{"formula": "amorphous In-Zn oxide (In:Zn = 5:1)", "case": "O atom (neighbours In at 2.07 Å (which has 5 O), In at 2.15 Å (6 O), In at 2.18 Å (6 O); 2.62 Å from the defect) at an O vacancy holding one H (charge -1; as H on metal; the missing O was bonded to 4 In; nearest metals In at 1.7 Å, In at 2.4 Å, In at 2.4 Å, In at 2.8 Å and Zn at 3.4 Å)", "xc": "LAK ΔSCF on r2SCAN geometries", "remark": "not checked against measurements; a learned potential made the glass; metals trap two of the electrons, and in HSE06 such forms are almost never as stable as charge +1; without the cell's charged background, about 0.2 eV higher per unit of positive charge", "O 1s chemical shift in binding energy, referenced to the average of all O sites in the defect-free film [eV]": -0.52}
{"formula": "polar orthorhombic (Pca21) Hf0.5Zr0.5O2 with Ba on 3.12% of the cation sites and compensating vacancies on 1.56% of the O sites", "case": "(001) film at -2% biaxial strain, one quasi-random Zr16Hf15BaO63 cell, uniform polarization reversal with the polar and spacer layers swapping roles", "xc": "r2SCAN", "remark": "the same calculation in r2SCAN+rVV10 missed its lab check; real films switch at far lower fields", "intrinsic E_c from the steepest slope of the path (forward) [MV/cm]": 13.6, "homogeneous-switching coercive field from the path's steepest slope, backward [MV/cm]": 10.9}
{"formula": "H interstitial in amorphous SnO2", "xc": "HSE06", "remark": "a learned potential made the glass; probably too shallow; leaves out levels buried in the valence band", "standard deviation over sites of the occupied Kohn-Sham level of H, charge -1 [eV]": 0.33}
{"formula": "Ru migration along the Σ9 (221)[1-10] symmetrical tilt grain boundary in fcc Ir", "xc": "PBEsol", "remark": "the same calculation in r2SCAN missed its lab check; not relaxed in its magnetic state", "energy change on segregation from the lowest-energy site in bulk Ir (negative if energetically favourable) [eV]": -0.05}